Computed values

Task: estimate the HISS+SOC result for HfTiN2S [I4mm, tetragonal].
Answer: max. Γ phonon freq. (computed cell) 878.8 cm⁻¹

Q: What does r2SCAN meta-GGA give for orthorhombic ZnSiN2 [Pna21, orthorhombic] (+0.5% isotropic strain within the (001) plane)?
A: The calculated band gap is 3.79 eV.

Task: estimate the WC result for Ru3Pt [Pm-3m, cubic].
Answer: density of electronic states g(E) within roughly 0.2 eV on either side of the Fermi level 1.017 states/eV per atom and average Fermi velocity 6.031 10⁵ m/s

Task: estimate the HSE06 hybrid DFT result for BaCoIrO6 [P312, trigonal].
Answer: calculated band gap 1.07 eV

Task: estimate the HSE06 hybrid DFT result for WRu2In [P4/mmm, tetragonal].
Answer: density of electronic states g(E) within roughly 0.2 eV on either side of the Fermi level 0.712 states/eV per atom, average Fermi velocity 4.648 10⁵ m/s, Voigt–Reuss–Hill shear modulus 80.85 GPa, Young's modulus (Voigt–Reuss–Hill average) 211.5 GPa, elastic modulus C11 284.4 GPa and elastic modulus C12 112.8 GPa

Task: estimate the r2SCAN meta-GGA result for Mg5ZnSSe2Te3 [Pm, monoclinic].
Answer: orientationally averaged electronic relative permittivity εr,∞ 4.985 and long-wavelength index of refraction (isotropic average) 2.233

Q: What does GGA-PBEsol give for Be2Mg2STe3 [P-4m2] (remark: doubtful)?
A: The directionally averaged hole effective mass (harmonic mean) is 0.542 mₑ.

Q: What does DFT-LDA give for La2YScO6 [P-6m2, hexagonal]?
A: The elastic modulus C33 is 359.5 GPa, the elastic modulus C44 is 30.57 GPa, the max. Γ phonon freq. (computed cell) is 656.8 cm⁻¹, the enthalpy of mixing ΔH_mix from the P-6m2 end members LaYO3 and LaScO3 is 16.01 meV per atom, the Poisson's ratio (Hill) is 0.350 and the longitudinal sound speed in the polycrystalline material is 6.219 km s⁻¹.

Task: estimate the DFT-LDA result for NaGaSiO4 [I-4, tetragonal].
Answer: mean atomic volume 12.8 A^3/atom

Q: What does LMBJ give for RbNa2TeH [P4/mmm, tetragonal]?
A: The me* is 0.52 mₑ.

Task: estimate the r2SCAN meta-GGA result for CsHSe [R3m, rhombohedral].
Answer: me* 0.36 mₑ

Task: estimate the GGA-PBEsol result for ZrAl2 [P6/mmm, hexagonal].
Answer: density of electronic states g(E) within roughly 0.2 eV on either side of the Fermi level 0.396 states/eV per atom and average Fermi velocity 6.281 10⁵ m/s

Q: What does r2SCAN meta-GGA give for Li2BeSiTe4 [I-4, tetragonal] (2 GPa)?
A: The mean atomic volume is 26.1 A^3/atom.

Q: What does HSE06 hybrid DFT give for BaLu2O3 [P-3m1, trigonal]?
A: The formation enthalpy is -2.74 eV atom⁻¹.

Task: estimate the r2SCAN meta-GGA result for Ca2Pd3 [Immm].
Answer: λe-ph 0.138 and electronic mean free path ℓ at 300 K 22.35 nm

Q: What does r2SCAN meta-GGA give for LaCuIn [P63/mmc, hexagonal] (remark: doubtful: it relaxed to a cell whose proportions differ from the given one's by over 8%)?
A: The density of electronic states g(E) within roughly 0.2 eV on either side of the Fermi level is 0.933 states/eV per atom, the Voigt–Reuss–Hill shear modulus is 22.90 GPa, the Young's modulus (Voigt–Reuss–Hill average) is 60.81 GPa, the elastic modulus C11 is 114.7 GPa, the elastic modulus C12 is 59.99 GPa and the elastic modulus C13 is 45.62 GPa.